r²SCAN-D4//PBE0-D3(BJ) gives the gas-phase reaction [ZnClBr]2 → 2 ZnClBr (remark: not checked against measurements) a Δ_dissH(298 K) of 92.1 kJ/mol.

CCSD(T)//PBE0-D3(BJ) predicts that the gas-phase reaction [MgBr2]2 → 2 MgBr2 (remark: not checked against measurements) has a Δ_dissH(298 K) of 160.3 kJ/mol.

PBE0-D3(BJ) predicts that the gas-phase reaction [MoCl4]2 → 2 MoCl4 (remark: not checked against measurements; a ground state's spin is unsure) has a Δ_dissH(298 K) of 47.9 kJ/mol and a ΔS(298 K, 1 bar) for the reaction of 170 J/(mol K).

rev-vdW-DF2//PBE0-D3(BJ) predicts that the gas-phase reaction Mo2O4Br4 → 2 MoO2Br2 (remark: not checked against measurements) has an enthalpy change of dissociation at 298 K of 16.6 kJ/mol.

ωB97M-V//PBE0-D3(BJ) predicts that the gas-phase reaction [Al(NCO)3]2 → 2 Al(NCO)3 (remark: not checked against measurements) has a Δ_dissH(298 K) of 191.1 kJ/mol, a ΔG_rxn at 298 K and 1 bar of 132 kJ/mol, a ΔG_rxn at 500 K and 1 bar of 90 kJ/mol and a ΔG_rxn at 700 K and 1 bar of 50 kJ/mol.

PBE0-D3(BJ) gives the gas-phase reaction [Bi(OEt)3]2 → 2 Bi(OEt)3 (remark: not checked against measurements) a Δ_dissH(298 K) of 85.8 kJ/mol and a ΔS(298 K, 1 bar) for the reaction of 222 J/(mol K).

ωB97M-V//PBE0-D3(BJ) gives the gas-phase reaction [ZnMe(vinyl)]2 → 2 ZnMe(vinyl) (remark: not checked against measurements; the dimer is a loose pair) a Δ_dissH(298 K) of 30.7 kJ/mol, a ΔG_rxn at 298 K and 1 bar of -18 kJ/mol, a ΔG_rxn at 500 K and 1 bar of -54 kJ/mol and a ΔG_rxn at 700 K and 1 bar of -90 kJ/mol.

ωB97M(2)//PBE0-D3(BJ) predicts that the gas-phase reaction [Mo(NMe2)5]2 → 2 Mo(NMe2)5 (remark: not checked against measurements; a ground state's spin is unsure; the dimer is a loose pair) has a Δ_dissH(298 K) of 26.3 kJ/mol.